First-principles data

Compound & Symmetry & Theory & Calculated band gap in the presence of spin-orbit coupling [eV] \\
\hline
Ba2Au2SnAs & P-6m2 & r2SCAN & 0.00 \\
B$_{2}$Ir$_{2}$RhSc & Cmmm & r2SCAN & 0.00 \\
FePt$_{5}$ & Amm2 & r2SCAN & 0.00 \\
Pd$_{9}$Pt$_{2}$Sb & P4/mmm & r2SCAN & 0.00 \\
LaRh6Ge3Sb & P-6m2 & HSE06 & 0.00 \\
Ca$_{2}$NSbZn & P4/mmm & HSE06 & 0.00 \\
Co$_{3}$W & P$\bar{6}$m2 & r2SCAN & 0.00 \\
ordered Ta$_{0.5}$Nb$_{0.5}$Mo$_{2}$ & Cmmm & r2SCAN & 0.00 \\